First-principles data

When FePt2Ni intermetallic (P4/mmm) is calculated with GGA-PBE, the spin polarisation near the Fermi level is -53.94 %, the largest local spin magnetic moment μ_spin is 3.178 μ_B, the Drude plasma energy ħω_p averaged over directions is 5.917 eV, the Drude plasma frequency for light polarized in the basal plane is 6.062 eV, the unscreened plasma frequency along c is 5.614 eV and the direction-averaged resistivity scaling figure of merit (ρ_0λ) is 8.502 10⁻¹⁶ Ω m².